Simulation summary

1. lithium aluminum tetrafluoride (LiAlF$_{4}$) (space group Cmmm, orthorhombic): GGA-PBEsol (remark: doubtful: two programs disagree under PBEsol) average lattice thermal conductivity at 300 K 7.104 W m⁻¹ K⁻¹, isotopically pure lattice thermal conductivity κ$_{pure}$ at 300 K, averaged over x, y and z 7.122 W m⁻¹ K⁻¹